Calculated properties

reaction Me-amd* + HI* → HMe-amd* + I* on Ir(111), HMe-amd: N,N'-dimethylacetamidine, Me-amd: N,N'-dimethylacetamidinate
functional: rev-vdW-DF2
I-H bond length in the transition state (breaking bond): 1.68 Å
length of the forming N-H bond in the transition state: 2.06 Å
abs(ν_imag) at the TS, rigid slab: 197 1/cm
net adsorbate charge at the transition state from Bader analysis: -0.05 e
change in forward activation energy on including zero-point energy: -0.01 eV

adsorbed HI + adsorbed Cl → adsorbed HCl + adsorbed I over Mo(110)
functional: rev-vdW-DF2
I-H bond length in the transition state (breaking bond): 1.87 Å
length of the forming H-Cl bond in the transition state: 1.70 Å
abs(ν_imag) at the TS, rigid slab: 310 1/cm
net adsorbate charge at the transition state from Bader analysis: -0.60 e
change in forward activation energy on including zero-point energy: -0.05 eV

HI_ads + O_ads -> OH_ads + I_ads on t-MoSi2(112) (Si-terminated)
functional: rev-vdW-DF2
remark: the surface itself rearranges
I-H bond length in the transition state (breaking bond): 1.74 Å
length of the forming H-O bond in the transition state: 1.53 Å
abs(ν_imag) at the TS, rigid slab: 56 1/cm
net adsorbate charge at the transition state from Bader analysis: -1.58 e
change in forward activation energy on including zero-point energy: -0.02 eV

HI* ⟶ H* + I* at the Si-terminated RhSi(011) surface (MnP structure, lattice constants b < a < c)
functional: rev-vdW-DF2
remark: the saddle is mainly another motion than the bond's breaking
I-H bond length in the transition state (breaking bond): 1.63 Å
abs(ν_imag) at the TS, rigid slab: 64 1/cm
net adsorbate charge at the transition state from Bader analysis: 0.09 e
change in forward activation energy on including zero-point energy: -0.01 eV

adsorbed HI + adsorbed F → adsorbed HF + adsorbed I over W(110)
functional: rev-vdW-DF2
I-H bond length in the transition state (breaking bond): 1.73 Å
length of the forming H-F bond in the transition state: 1.53 Å
abs(ν_imag) at the TS, rigid slab: 404 1/cm
net adsorbate charge at the transition state from Bader analysis: -0.62 e
change in forward activation energy on including zero-point energy: -0.01 eV

the reaction HI* → H* + I* on Sc/Si-terminated ScSi(010) (axes c < a < b)
functional: rev-vdW-DF2
remark: the saddle is mainly another motion than the bond's breaking
I-H bond length in the transition state (breaking bond): 1.76 Å
abs(ν_imag) at the TS, rigid slab: 75 1/cm
net adsorbate charge at the transition state from Bader analysis: -0.32 e
change in forward activation energy on including zero-point energy: -0.05 eV

the reaction HI* → H* + I* on Al/Rh-terminated RhAl(110)
functional: rev-vdW-DF2
remark: the saddle is mainly another motion than the bond's breaking
I-H bond length in the transition state (breaking bond): 1.66 Å
abs(ν_imag) at the TS, rigid slab: 26 1/cm
net adsorbate charge at the transition state from Bader analysis: 0.12 e
change in forward activation energy on including zero-point energy: -0.01 eV

HI* + O* → OH* + I* on CoSi2 (111), Si-terminated surface
functional: rev-vdW-DF2
I-H bond length in the transition state (breaking bond): 1.64 Å
length of the forming H-O bond in the transition state: 2.85 Å
abs(ν_imag) at the TS, rigid slab: 199 1/cm
net adsorbate charge at the transition state from Bader analysis: -1.34 e
change in forward activation energy on including zero-point energy: -0.02 eV

the reaction HI* + O* → OH* + I* on Ni/Si-terminated NiSi(111)
functional: rev-vdW-DF2
I-H bond length in the transition state (breaking bond): 1.75 Å
length of the forming H-O bond in the transition state: 1.48 Å
abs(ν_imag) at the TS, rigid slab: 112 1/cm
net adsorbate charge at the transition state from Bader analysis: -1.55 e
change in forward activation energy on including zero-point energy: -0.02 eV